First-principles data

crystal  system  functional  remark  result
Cu2O(100) with 5.6 bridging OH per nm² (a model of copper's native oxide), carrying the product of O-H* + CoCp2 → O-Co(C5H5)* + CpH  reaction Co(C5H5)* + H2 → CoH* + CpH, simulation cell cross-section 1.43 nm²  rev-vdW-DF2//r2SCAN+rVV10  not checked against measurements; the precursor's own reaction is doubtful  reaction energy with the products still adsorbed, referenced to the separated reactants -0.31 eV
native oxide of molybdenum, modeled as amorphous MoO₃ with 4.1 OH per nm²  reaction RuCp2 → C10H9Ru* + H* (by C-H scission, and then H2O leaves to the gas, taking the surface's OH with it; RuCp2 = bis(cyclopentadienyl)ruthenium), simulation cell cross-section 1.46 nm²  optB88-vdW//r2SCAN+rVV10  not checked against measurements; a structure isn't fully relaxed; one patch of a glass that a learned potential made  reaction energy from the separated reactants to the separated products 0.58 eV
clean (101̄0) facet of Ru  reaction [C6H5N]H* + MoO2Cl2 → [C6H5N]MoOCl2(OH)* at a full inhibitor layer of aniline (bound by aniline → C6H6N* + ½ H2; 3.3 per nm²), simulation cell cross-section 0.92 nm²  r2SCAN+rVV10  not checked against measurements; r2SCAN+rVV10's magnetism here may be an artefact  reaction energy with the products still adsorbed, referenced to the separated reactants -1.14 eV
bare TiN(100)  reaction [C6H9]* + RuO4 → [C6H9]O2RuO2* at a full inhibitor layer of 1-hexyne (bound by BuCCH → C6H9* + ½ H2; 5.6 per nm²), less one molecule per cell,, 1.78 nm² cell  r2SCAN+rVV10  not checked against measurements; its electronic state is in doubt; other bonds change too  reaction energy with the products still adsorbed, referenced to the separated reactants -5.02 eV
amorphous HfO₂ with 6.7 OH per nm² after the reaction O-H* + Ru(C₆H₆)(chd) → O-Ru(C₆H₆)(chd·H)*  reaction Ru(C6H6)(chd·H)* + H2 → RuH(C6H6)* + chd·H2, simulation cell cross-section 1.19 nm²  HSE06-D3(BJ)//r2SCAN+rVV10  not checked against measurements; one patch of a glass that a learned potential made; other bonds change too  reaction energy with the products still adsorbed, referenced to the separated reactants 0.00 eV; reaction energy from the separated reactants to the separated products 0.54 eV; gaseous product desorption energy 0.54 eV
Si₀.₅Ge₀.₅(100) with OH on the Si end and H on the Ge end of each dimer, placed on alternate sides of the row  reaction O-H* + MoCl5 → O-MoCl4* + HCl at a full inhibitor layer of (dimethylamino)trimethylsilane (bound by SiMe3(NMe2) + H* → SiC3H9* + C2H7N; 3.3 per nm²), less one molecule per cell,, simulation cell cross-section 1.22 nm²  r2SCAN+rVV10  not checked against measurements; one random arrangement of the alloy  reaction energy with the products still adsorbed, referenced to the separated reactants -0.94 eV; reaction energy from the separated reactants to the separated products -0.77 eV
amorphous WO3 with 4.1 OH per nm² (a model of tungsten's native oxide), carrying the product of MoO2(acac)2 → MoO2(acac)* + acac*  reaction MoO2(acac)* + H2 → MoHO2* + Hacac, simulation cell cross-section 1.46 nm²  r2SCAN+rVV10  not checked against measurements; a structure isn't fully relaxed; one patch of a glass that a learned potential made; the precursor's own reaction is doubtful  reaction energy from the separated reactants to the separated products 1.60 eV; gaseous product desorption energy 0.66 eV
a-Si₃N₄ with 4.3 NH₂/nm² and 4.3 NH/nm²  reaction N-H* + MoCp2H2 → N-MoH(C5H5)2* + H2 (MoCp2H2 = bis(cyclopentadienyl)dihydridomolybdenum) at a full inhibitor layer of acetic acid (bound by AcOH + NH2* → C2H3O2* + NH3; 4.3 per nm²), simulation cell cross-section 1.16 nm²  optB88-vdW//r2SCAN+rVV10  not checked against measurements; its edge-sharing tetrahedra may be unusually reactive; one patch of a glass that a learned potential made; the slab has a lower form  reaction energy with the products still adsorbed, referenced to the separated reactants 0.78 eV
(101) face of α-cristobalite (SiO₂) bearing 4.9 NH₂ groups per square nanometer  reaction Mo(CO)6 → MoC6O6(NH2)* (in which the surface's Si-N bond parts, with what it took from the surface in brackets), simulation cell cross-section 1.63 nm²  r2SCAN+rVV10  not checked against measurements; the slab has a lower form; the surface is metastable, as it has a lower form  reaction energy with the products still adsorbed, referenced to the separated reactants -0.45 eV
W(110), with half a layer of O in threefold hollows (2×1)  reaction Ru(tmm)(CO)3 → Ru(tmm)(CO)2* + CO* (Ru(tmm)(CO)3 = tricarbonyl(trimethylenemethane)ruthenium), 1.13 nm² cell  r2SCAN+rVV10  not checked against measurements  reaction energy with the products still adsorbed, referenced to the separated reactants -1.45 eV
disordered RuO2 layer on Ru(0001), with 3.8 OH per nm² (a model of ruthenium's native oxide)  reaction O-H* + CoCp2 → O-Co(C5H5)* + CpH (CoCp2 = bis(cyclopentadienyl)cobalt), 1.57 nm² cell  RPBE//r2SCAN+rVV10  not checked against measurements; its electronic state is in doubt; one patch of a glass that a learned potential made  reaction energy with the products still adsorbed, referenced to the separated reactants 1.15 eV; reaction energy from the separated reactants to the separated products 1.22 eV; net reaction energy with reactants and products at infinite separation and the surface annealed 0.60 eV; gaseous product desorption energy 0.07 eV
clean (111) facet of Cu  reaction Ir(MeCp)(chd) → Ir(MeCp)* + chd* (Ir(MeCp)(chd) = (1,3-cyclohexadiene)(methylcyclopentadienyl)iridium), simulation cell cross-section 0.88 nm²  rev-vdW-DF2//r2SCAN+rVV10  not checked against measurements  reaction energy with the products still adsorbed, referenced to the separated reactants -0.71 eV
hydroxylated monoclinic ZrO2(-111), with 4.5 bridging OH per nm², carrying the product of Mo(C6H6)2 → Mo(C6H6)* + C6H6  reaction Mo(C6H6)* + H2 → MoH(C6H6·H)*, simulation cell cross-section 1.33 nm²  r2SCAN+rVV10  not checked against measurements; the precursor's own reaction is doubtful  reaction energy with the products still adsorbed, referenced to the separated reactants -0.45 eV
wurtzite CoO(0001) with 5.7 bridging OH per nm² (a model of native cobalt oxide)  reaction O-H* + Ru(EtCp)2 → O-Ru(EtCp)* + EtCpH (Ru(EtCp)2 = bis(ethylcyclopentadienyl)ruthenium) at a full inhibitor layer of butylphosphonic acid (bound by BuPO3H2 → PC4H10O3* + H*; 2.8 per nm²), simulation cell cross-section 1.40 nm²  HSE06-D3(BJ)//r2SCAN+rVV10  not checked against measurements; other bonds change too  reaction energy with the products still adsorbed, referenced to the separated reactants 2.05 eV
pristine amorphous Al₂O₃  reaction Hf(OtBu)4 → Hf(OtBu)3* + OtBu* (Hf(OtBu)4 = tetrakis(tert-butoxo)hafnium), simulation cell cross-section 1.11 nm²  rev-vdW-DF2//r2SCAN+rVV10  not checked against measurements; one patch of a glass that a learned potential made  reaction energy with the products still adsorbed, referenced to the separated reactants -4.29 eV
clean (110) facet of Mo  reaction Mo(CO)6 → Mo(CO)5* + CO* at a full inhibitor layer of 3-hexyne (bound by hexyne → C6H9* + ½ H2; 3.3 per nm²), simulation cell cross-section 1.54 nm²  rev-vdW-DF2//r2SCAN+rVV10  not checked against measurements  reaction energy with the products still adsorbed, referenced to the separated reactants -0.56 eV
uncovered cubic TaN(100) in a distorted form  reaction MoO2Cl2 → MoO2Cl* + Cl* at a full inhibitor layer of aniline (bound by aniline → C6H6N* + ½ H2; 3.9 per nm²), simulation cell cross-section 1.54 nm²  optB88-vdW//r2SCAN+rVV10  not checked against measurements; a surface atom is drawn up, over an unknown barrier; its electronic state is in doubt; the ideal slab's distortion is peculiar to this cell  reaction energy with the products still adsorbed, referenced to the separated reactants -1.12 eV